Sn3Ge5 (space group P-4m2), neutral Ge vacancy (next to 4 Sn), 32-atom cell by DFT-PBEsol => density of states within about 0.4 eV of the Fermi energy 0.243 states/eV per atom
ScHf2Al9 (space group P4/mmm, #123), gallium dopant on an aluminum site (Ga(Al)) (site 4 of 4), sublattice concentration 1/36 by DFT-PBEsol => density of states within about 0.4 eV of the Fermi energy 0.369 states/eV per atom
La2Ni4InGa3 (space group P-4m2, #115), neutral lanthanum self-interstitial (La(i)), periodic cell with 30 atoms by DFT-PBEsol => density of states within about 0.4 eV of the Fermi energy 0.613 states/eV per atom
LaPtGe2 (space group P21/m, #11), aluminum dopant on a germanium site (Al(Ge)) (3-fold site), sublattice concentration 1/16 by DFT-HSE06 => density of states within about 0.4 eV of the Fermi energy 0.316 states/eV per atom